Computed values

Calculations on AlInCu2S2Te2 (P1) with DFT-r2SCAN yield an electron effective mass of 0.15 electron masses.

With DFT-HSE06, we obtain for HgCdC2N4 (R-3m) (1 + 1 superlattice) an electron effective mass of 0.61 electron masses.

Calculations on ScYC3N6 (Cm) (1 + 1 superlattice) with DFT-r2SCAN yield an electron effective mass of 0.93 electron masses.

Calculations on PbCsP (R3m) with TASK yield an electron effective mass of 0.22 electron masses.

Calculations on GaVO4 (gallium vanadate) (P2/c) with DFT-PBEsol yield an electron effective mass of 1.50 electron masses.

Calculations on Ag2ScAlO4 (P2/m) (3 + 3 superlattice) with DFT (LDA) yield an electron effective mass of 0.52 electron masses.

With DFT-r2SCAN, we obtain for chalcopyrite ZnSiSb2 an electron effective mass of 0.16 electron masses.

Calculations on In2As2TeSSe4 (P3m1) (1 + 1 superlattice) with rev-vdW-DF2 (remark: doubtful: the gap is so narrow that the bands may be inverted) yield an electron effective mass of 0.23 electron masses.

With DFT-r2SCAN, we obtain for MgSr2H6 (P-3m1) (remark: doubtful) an electron effective mass of 0.42 electron masses.

With DFT-PBEsol, we obtain for MgSrBa2Se4 (P2/m) an electron effective mass of 0.40 electron masses.

With DFT-r2SCAN, we obtain for Fr2PtH2 (I4/mmm) an electron effective mass of 0.34 electron masses.

With DFT-r2SCAN, we obtain for VTaBi2O8 (P2/c) (2 + 2 superlattice) (remark: doubtful) an electron effective mass of 1.92 electron masses.

With MGGAC, we obtain for LuYH2ClI3 (P3m1) (1 + 1 superlattice) an electron effective mass of 1.10 electron masses.

With DFT-PBEsol, we obtain for LaYAu2O4 (P-3m1) (1 + 1 superlattice) an electron effective mass of 0.46 electron masses.

Calculations on Mg2SrBaO8 (C2) (1 + 1 superlattice) with TASK yield an electron effective mass of 1.47 electron masses.

With DFT-PBEsol, we obtain for PtCsFrH2 (I4mm) (1 + 1 superlattice) an electron effective mass of 0.34 electron masses.

Calculations on MoCa2SeO8 (P2/c) (2 + 2 superlattice) with DFT-r2SCAN yield an electron effective mass of 3.28 electron masses.

With rSCAN, we obtain for WMoBa2O8 (P2/c) (2 + 2 superlattice) an electron effective mass of 2.47 electron masses.

Calculations on ScNaS2 (P3m1) with DFT-r2SCAN yield an electron effective mass of 0.85 electron masses.

With r²SCAN+rVV10, we obtain for BaSrGaNbO6 (F-43m) (1 + 1 superlattice) (remark: doubtful) an electron effective mass of 1.50 electron masses.

With DFT-PBEsol, we obtain for Zn5CdSe6 (R3) an electron effective mass of 0.09 electron masses.

In the lab, BP (F-43m) shows an electron mass of 0.67 m_e (zincblende, 300 K). Calculations on zinc-blende boron phosphide (F-43m) with GFN1-xTB (tight binding) yield an electron effective mass of 0.52 electron masses.

With DFT-r2SCAN, we obtain for CdAgRbSe2 (I-4m2) an electron effective mass of 0.18 electron masses.

With TASK, we obtain for CuLiSiS3 (P1) (1 + 1 superlattice) (remark: doubtful) an electron effective mass of 0.58 electron masses.